Computed values

Crystal & Space group & Method & Result \\
\hline
WRe$_{2}$B (tungsten rhenium boride) & #62 & r²SCAN & formation energy per atom -0.24 eV atom⁻¹ \\
Eu$_{2}$Pd$_{5}$AuH (europium palladium gold hydride) & #38 & r²SCAN & cell volume per atom 16.8 Å³/atom \\
Zn$_{2}$GaHf$_{2}$N$_{5}$ (zinc gallium hafnium nitride) & #160 & r²SCAN & mass density 8.74 g/cm3; energy relative to competing phases 7 meV/atom; cohesive energy of the solid 5.31 eV atom⁻¹ \\
MgCoO$_{2}$ (magnesium cobalt oxide) & #166 & r²SCAN+U & max. atomic moment 2.62 Bohr magnetons; magnetization 0.00 T; magnetic energy difference ΔE = E$_{other}$ − E$_{FM}$ (lowest-energy other order) -2 meV per magnetic atom \\